DFT results

Gd2Si2O7 [P21/c], (010) surface, 16.5 Å film; HISS; total magnetic moment per atom: 1.27 μB/atom
MnFe2Ni3 [P4/mmm], (101) surface, 9.5 Å film; r2SCAN meta-GGA; total magnetic moment per atom: 1.91 μB/atom
Mn6Co5Ge [Cmmm]; DFT (PBEsol); total magnetic moment per atom: 2.05 μB/atom
Cr2RhN(11-20) surface [R3m], 6.7 Å film; DFT (PBEsol) (remark: doubtful); total magnetic moment per atom: 0.08 μB/atom
Ru4FeIr4(110) surface [I4/mmm], 11.3 Å film; HSE06 hybrid DFT; total magnetic moment per atom: 0.68 μB/atom
Cr2AgS4(001) surface [C2/m], 5.3 Å film; HSE06 hybrid DFT (remark: doubtful); total magnetic moment per atom: 0.21 μB/atom
Co5Pd [P-3m1]; optPBE-vdW; total magnetic moment per atom: 1.44 μB/atom
Co3Cu(11-20) surface [R-3m], 4.9 Å film; DFT (PBEsol); total magnetic moment per atom: 1.28 μB/atom
NpOs2Si2 [I4/mmm], (100) surface, 4.1 Å film; DFT-LDA; total magnetic moment per atom: 0.41 μB/atom
Pt6Ni2Al, slab cut parallel to the (001) plane, about 8 Å thick (on the ordered crystal's own axes), with Ir for the outermost Pt; rMS-RPBEl (remark: doubtful); total magnetic moment per atom: 0.31 μB/atom
FePt2 [I4/mmm], (001) surface, 5.7 Å film; DFT-LDA; total magnetic moment per atom: 1.29 μB/atom
RhMn3Te8 [R-3m]; PBEsol+SOC; total magnetic moment per atom: 0.74 μB/atom